First-principles data

* MoS2 (molybdenum disulfide), nanosheet: HSE06@PBE E_vac − E_CBM 3.7 eV
* CrB-type ZrCu: PBEsol atomic volume 17 Å^3/atom
* CdHgSe2 (Pmn21): Stillinger-Weber (force field) bulk elastic modulus 53 GPa
* wurtzite SiGe (P63mc), -1.5% uniaxial strain along [11-20]: PBE lowest zone-center optical phonon frequency (negative if imaginary) 69.10 cm⁻¹
* hexagonal FeGe (P6/mmm), spins ferromagnetic: PBEsol density of states within about 0.4 eV of the Fermi energy 0.855 states/eV per atom, spin polarisation near the Fermi level -49.14 %, maximum site-projected spin moment 1.417 μ_B [observed: FeGe (hexagonal, P6/mmm): ordered moment = 1.67 μB (for Fe, 4.2 K)]
* TiPbLiH6 (F-43m), biaxially strained by +1% in the (001) plane: PBE mass per unit volume 4.203 g/cc, ⟨dNN⟩ 1.933 Å, min. Li–1NN distance 1.882 Å, maximum first-shell Li–neighbour separation r_max 1.934 Å, strain perpendicular to the (001) plane -0.649 %
* InGa3As4 (P-43m): GFN1-xTB (tight binding) bulk elastic modulus 61 GPa
* polar orthorhombic hafnium oxide (Pca21), at 10 GPa: B3LYP calculated energy band gap 6.6 eV [observed: HfO2 (monoclinic, P21/c) at ambient pressure: band gap = 5.7 eV]